| Formula | Symmetry | System | Theory | Remark | Result |
|---|---|---|---|---|---|
| tetragonal BaPd$_{2}$Zn$_{2}$ | I4/mmm, #139 | (001) surface | RPBE | on (001), with the saddle 2.93 eV below the gas | RPBE energy barrier for dissociative chemisorption of O$_{2}$(g) 0.00 eV |
| monoclinic Pd$_{5}$B | P2$_{1}$/c, #14 | (-221) surface | RPBE | on (−221), next to Pd | RPBE energy barrier for dissociative chemisorption of O$_{2}$(g) 0.25 eV; dissociation barrier of adsorbed O$_{2}$ (RPBE) 0.58 eV; transition-state energy E$_{TS}$ for dissociative adsorption of O$_{2}$ with the RPBE functional 0.25 eV; dissociative chemisorption energy of O$_{2}$ with fragments on neighbouring sites at the RPBE level -1.13 eV |